formula & symmetry & case & theory & maximum distance from Te to its first-shell neighbors [Å] & strain perpendicular to the (100) plane [%] \\
\hline
Cd6Se5Te & Cm & -1.6% biaxial strain in the (100) plane & DFT-LDA & 2.753 & 1.852 \\